DFT results

We ran DFT-r2SCAN on Zr5TaRu4 in P4/mmm and found that its Bader partial charge averaged over Zr sites is 1.42 e, its Bader partial charge averaged over Ta sites is -0.83 e and its Bader partial charge averaged over Ru sites is -1.57 e. We ran DFT-r2SCAN on monoclinic PdCuAg in C2/m and found that its Bader partial charge averaged over Pd sites is -0.26 e, its Bader partial charge averaged over Cu sites is 0.21 e and its Bader partial charge averaged over Ag sites is 0.05 e. We ran DFT-r2SCAN on orthorhombic GdCuSnSe₃ in Cmcm and found that its Bader partial charge averaged over Gd sites is 1.81 e, its Bader partial charge averaged over Cu sites is 0.28 e, its Bader partial charge averaged over Sn sites is 1.04 e and its Bader partial charge averaged over Se sites is -1.04 e. When tetragonal Na₂Li₂TiSe₄ in I4̄2m is calculated with r2SCAN+rVV10, the Bader partial charge averaged over Na sites is 0.86 e, the Bader partial charge averaged over Li sites is 0.88 e, the Bader partial charge averaged over Ti sites is 1.67 e and the Bader partial charge averaged over Se sites is -1.29 e.